Calculated properties

Compound; Symmetry; Method; Average volume per atom [Å^3/atom]
K4Pt3Sb2; P-3m1; r²SCAN+rVV10; 28